Calculated properties

compound, symmetry, functional, remark, average DOS within approximately ±0.4 eV of the Fermi level [states/eV per atom]
monoclinic Ca2 Nb1 O3, "C2/m, no. 12", HSEsol, "doubtful: a missing or small moment may come from starting with too little spin, or none", 0.192